DFT results

With r2SCAN meta-GGA, we obtain for an O atom (neighbours Ga at 1.91 Å (which has 4 O), Zn at 2.04 Å (4 O), In at 2.19 Å (6 O), In at 2.34 Å (4 O); 2.81 Å from the defect) at an O vacancy (charge +1; the missing O was bonded to 1 In, 1 Ga and 2 Zn; nearest metals In at 1.9 Å, Zn at 2.3 Å, Zn at 2.4 Å, Ga at 2.7 Å and Zn at 3.6 Å) in amorphous InGaZnO4 of low density (5.24 g/cm³) (remark: not checked against measurements; a learned potential made the glass; this form is never the stable one in HSE06) an A<sub>iso</sub>(¹⁷O) of -102 MHz, a smallest-magnitude principal value of the ¹⁷O hyperfine tensor of -93.0 MHz, an intermediate-magnitude ¹⁷O A-tensor principal component of -93.0 MHz and a ¹⁷O HFC tensor principal value of greatest magnitude of -119 MHz.